Computed values

## Sr2HfTiO6 in No. 25
DFT (PBEsol) results
lattice parameter a: 4.011 Å
lattice constant b: 7.932 Å
c-axis length: 4.058 Å
density: 6.400 g/cm3
mean nearest-neighbour distance: 2.087 Å
shortest Hf–neighbor distance in the first coordination shell: 1.996 Å

## Te6O11Br2 in No. 63, strained +4.5% in shear between [001] and [010]
HSE06@PBE results
theoretical band gap Eg: 3.63 eV

## CrCoBr4 in No. 65, pressure: 2 GPa
DFT-LDA results
mean density of states in a window of roughly ±0.2 eV centred on EF: 0.819 states/eV per atom
spin polarization around the Fermi energy: 99.64 %
maximum local spin moment: 3.120 Bohr magnetons

## Eu2Zn5Sb in No. 63
PBE+U results
net magnetic moment μ: 1.79 Bohr magnetons per atom

## NbPtSe4 in No. 10
PBE+D3(BJ) results
V/N: 21.3 A^3/atom

## Li4Mn3O6F in No. 12
PBE+U results
lattice parameter a: 9.187 Å
lattice constant b: 4.472 Å
c-axis length: 6.416 Å
∠(a, c) of the conventional cell: 98.20 °

## GeSe, sheet
HSE06@PBE results
remark: doubtful
electron affinity: 3.55 eV

## Zn2SSe in No. 156
PET-OMat-S (machine-learned potential) results
V/N: 21.9 A^3/atom

## In2TeSe in No. 160
PBE+D3(BJ)+SOC results
formation enthalpy: -0.35 eV atom⁻¹

## SnSi3Se8 in No. 47
MACE-MPA-0 (machine-learned potential) results
V/N: 24.1 A^3/atom

## hcp silver
GFN1-xTB (tight binding) results
isotropic shear modulus μ (Hill approximation): 25.72 GPa
Hill-averaged Young's modulus: 71.74 GPa
second-order elastic constant C11: 149.7 GPa
second-order elastic constant C12: 102.6 GPa
second-order elastic constant C13: 88.42 GPa
second-order elastic constant C33: 160.4 GPa
observed: Ag (fcc, Fm-3m): shear modulus = 29 GPa, Young's modulus = 76 GPa

## HfWO5 in C2/m, Cm order with 86% unlike pairs
r2SCAN meta-GGA results
remark: doubtful: it includes the strain energy of another functional's geometry
ΔE relative to the Pm configuration: -83.99 meV atom⁻¹

## HfZr3O8 in No. 121, +1% uniaxial deformation along [001]
DFT (PBE) results
conduction-band effective mass: 0.87 m₀

## BiVBr6, sheet, +3% uniaxial strain along a shortest lattice vector, other dimensions held
WC results
E_vac − E_VBM: 5.83 eV

## CuZr in No. 221
DFT-LDA results
formation enthalpy: -0.13 eV atom⁻¹

## YGa3 in Pm-3m
rev-vdW-DF2 results
remark: doubtful
mean Fermi velocity ⟨vF⟩: 7.682 10⁵ m/s